Computed values

ωB97M-V without VV10//ωB97X-D3(BJ) predicts that gaseous AlMe3(NMe3) (name: trimethyl(trimethylamine)aluminium) (remark: not checked against measurements) has a mean static electronic polarizability of 16.8 Å³. PBE0-D3(BJ)/SMD//B3LYP-D4 with no outer waters gives the aqueous half-reaction [RuO2(H2O)4]²⁺ + 2 H⁺ + 2 e⁻ ⇌ [RuO(H2O)5]²⁺ (remark: the same calculation in ωB97M-V/SMD missed its lab check; the method's mean absolute error on like measurements is 0.38 V) a standard reduction potential vs SHE of 1.51 V. ωB97X-D3(BJ) gives gaseous MgCl(NHtBu)⁺ (doublet, cation of: (tert-butylamido)chloromagnesium) a Mg-Cl distance of 2.135 Å, a Mg-N distance of 2.042 Å and a Cl-Mg-N angle of 175 degrees. scalar-relativistic r2SCAN predicts that an isolated pair of neutral Ga and Ag atoms (lowest electronic state found, the interaction energy over the bare nuclei's repulsion) (remark: not checked against measurements) has a screening function (0.3 Å apart) of 0.130, a screening function (0.35 Å apart) of 0.101, a screening function (0.4 Å apart) of 0.0806, a screening function (0.45 Å apart) of 0.0655, a screening function (0.5 Å apart) of 0.0520 and a screening function (0.6 Å apart) of 0.0330.